Within harmonic transition-state theory on r2SCAN+rVV10//rev-vdW-DF2, Si–hfac bond cleavage on Rh(211) (SiOC(CF3)(CHC(CF3)(O))* → hfac* + Si*) (hfac: hexafluoroacetylacetonate) (remark: the same calculation in rev-vdW-DF2 missed its lab check on barriers; the barrier may be too low, as DFT didn't follow the whole path; the slab's lower magnetic state isn't used) is found to have a log10 of the rate constant of the forward reaction in s⁻¹ at 200 °C of 0.0, a log10 of the rate constant of the forward reaction in s⁻¹ at 300 °C of 2.2, a log10 of the rate constant of the forward reaction in s⁻¹ at 400 °C of 3.7 and a log10(k_rev/s⁻¹) at 300 °C, per site at unit coverages of 4.7.